Simulation summary

Within DD-PBE0 on HSE06 geometries, the point defect Hg_C in cubic diamond (C) (charge -1, spin 1/2, about C3v symmetry, nucleus: C with 4 C at 1.52 to 1.55 Å, 5.39 Å from the atom with the most spin, mean of 3 alike) is found to have an isotropic HFCC for ¹³C of 13.0 MHz, a ¹³C anisotropic hyperfine parameter b (A∥ = a + 2b) of 1.51 MHz and a N↑ − N↓ in the atom's Voronoi cell of 0.011 electrons.
Within hybrid DFT (HSE06), the Ti_Si-Mg_Si complex in 4H-SiC (4H polytype, charge -1, spin 1/2, on the quasi-cubic site of Si and the quasi-cubic site of Si, about C1 symmetry, nucleus: C with 4 Si at 1.88 to 1.90 Å, 2.86 Å from the atom with the most spin) is found to have an isotropic HFCC for ¹³C of 15.6 MHz, a ¹³C anisotropic hyperfine parameter b (A∥ = a + 2b) of 7.16 MHz, a N↑ − N↓ in the atom's Voronoi cell of 0.063 electrons, a site-projected net spin of s character (PAW sphere) of 0.003 electrons and a p-projected spin magnetization within the atom's PAW sphere of 0.038 electrons.